Computed values

Formula & Case & Method & Bader charge on Ru in the ground state [e] & Bader charge on Ru in the core-hole state, including the charge of the hole [e] \\
\hline
Ru(0001) slab with an ordered (2×2) overlayer of O adatoms in threefold hcp positions (¼ monolayer) & surface Ru atom (bonded to O and 9 Ru, and to Cl of the adsorbate; 1.1 Å below the adsorbate-free surface's top heavy atom; one of 2 alike) beside intact adsorbed HfCl4, surface coverage 0.99 nm⁻² & r2SCAN on r2SCAN+rVV10 geometries & 0.31 & -0.01 \\